Calculated properties

Formula; Space group; System; Method; Substitutional energy [eV]
ScGaAlInO6; R3, no. 146; Mg incorporated on the Sc sublattice, 1 of 4 replaced; DFT-LDA; 4.62
Ag6ZnSi; Pmm2, no. 25; In incorporated on the Zn sublattice, 1 of 4 replaced; MACE-MPA-0 (machine-learned potential); 0.14